[PBE] tungsten molybdenum silicide (WMo2Si6) (C222) (remark: doubtful: it includes the strain energy of another functional's geometry): heat of formation = -0.39 eV atom⁻¹
[PBE] indium aluminum oxide (InAlO3) (R32): heat of formation = -2.17 eV atom⁻¹